## rhombohedral BiO$_{12}$Y$_6$ in No. 148
Meep, on r²SCAN results
wire-grid polarizer extinction ratio at 193 nm: 10.0 dB
transmission of the wire grid at 193 nm: 42 %

## NaCl-type stannous telluride
Meep, on r²SCAN with the gap of HSE06 results
wire-grid polarizer extinction ratio at 193 nm: 16.7 dB
transmission of the wire grid at 193 nm: 26 %

## GeSiS3 in P21/c
Meep, on r²SCAN with the gap of HSE06 results
wire-grid polarizer extinction ratio at 193 nm: 31.9 dB
transmission of the wire grid at 193 nm: 25 %

## orthorhombic Au$_3$CsGa$_2$ in No. 62
Meep, on r²SCAN results
wire-grid polarizer extinction ratio at 193 nm: 12.0 dB
transmission of the wire grid at 193 nm: 24 %

## tetragonal CaGaN in No. 129, gap: HSE06, wavelength: 193, period: 100, width: 30, height: 150
an index that was given by hand results
remark: with an index that was given by hand
wire-grid polarizer extinction ratio at 193 nm: 15.7 dB
transmission of the wire grid at 193 nm: 27 %
n$_{film}$(193 nm): 1.35
film extinction coefficient at 193 nm: 1.82

## tetradymite (Bi$_2$STe$_2$)
Meep, on r²SCAN+rVV10 with the gap of HSE06 results
wire-grid polarizer extinction ratio at 193 nm: 2.1 dB
transmission of the wire grid at 193 nm: 16 %

## orthorhombic Cr$_2$Zr in No. 63
Meep, on r²SCAN results
wire-grid polarizer extinction ratio at 193 nm: 13.2 dB
transmission of the wire grid at 193 nm: 29 %

## rhombohedral BiSc$_3$Te$_2$ in No. 166
Meep, on r²SCAN+rVV10 results
wire-grid polarizer extinction ratio at 193 nm: 22.0 dB
transmission of the wire grid at 193 nm: 29 %